1. Hf3TaO (Pm-3m): MACE-MPA-0 (machine-learned potential) vL (polycrystal) 4.427 km s⁻¹, transverse acoustic velocity vT in polycrystalline form 2.012 km s⁻¹, Debye characteristic temperature from elastic data 262.0 K
2. Al₃InPAsSb₂ (Cm): GGA-PBEsol vL (polycrystal) 4.805 km s⁻¹, transverse acoustic velocity vT in polycrystalline form 2.655 km s⁻¹, Debye characteristic temperature from elastic data 295.8 K
3. AlSbAs2 (Cm): GGA-PBEsol vL (polycrystal) 4.609 km s⁻¹, transverse acoustic velocity vT in polycrystalline form 2.606 km s⁻¹, Debye characteristic temperature from elastic data 308.1 K
4. LaYMn₂Ru₂P₄ (C222): HSE06 vL (polycrystal) 6.203 km s⁻¹, transverse acoustic velocity vT in polycrystalline form 3.788 km s⁻¹, Debye characteristic temperature from elastic data 499.5 K
5. Ti₂ZrC (C2/m): GGA-PBEsol vL (polycrystal) 5.901 km s⁻¹, transverse acoustic velocity vT in polycrystalline form 3.034 km s⁻¹, Debye characteristic temperature from elastic data 408.6 K
6. MgCdZn₂Se₂S₂ (C2): GGA-PBEsol vL (polycrystal) 4.542 km s⁻¹, transverse acoustic velocity vT in polycrystalline form 2.236 km s⁻¹, Debye characteristic temperature from elastic data 263.2 K
7. Mo₅WH₆ (P-62m): HSE06 vL (polycrystal) 6.886 km s⁻¹, transverse acoustic velocity vT in polycrystalline form 3.864 km s⁻¹, Debye characteristic temperature from elastic data 625.3 K
8. CsRb3Sr2Ca2As4 (Fmm2): GGA-PBEsol vL (polycrystal) 3.043 km s⁻¹, transverse acoustic velocity vT in polycrystalline form 1.613 km s⁻¹, Debye characteristic temperature from elastic data 161.6 K